Computed values

Compound & Space group & Method & Result \\
\hline
Br6CeTl3 & P21/c, monoclinic & r²SCAN+U & magnetisation 0.031 T \\
RaEu2PdO5 & P4/mbm & r2SCAN meta-GGA & magnetisation 1.05 T \\
Zr2Cr3Fe & C2/m & r2SCAN meta-GGA & magnetisation 0.028 T; spin polarisation at Fermi level -15 % \\
Cl6K2PuTl & P21/c, monoclinic & r²SCAN+U & magnetisation 0.18 T \\
Ac2CeSe6Tl3 & C2/m, monoclinic & r²SCAN+rVV10 & magnetisation 0.030 T \\
Cs2MnAuCl6 & I4/mmm & r²SCAN+U+rVV10 & magnetisation 0.17 T \\
Mn5Ta6V & Cmmm, orthorhombic & r2SCAN meta-GGA & magnetisation 0.11 T; spin polarisation at Fermi level -50 % \\
BGe2Mn6 & P-62m, hexagonal & r2SCAN meta-GGA & magnetisation 1.90 T; spin polarisation at Fermi level -40 % \\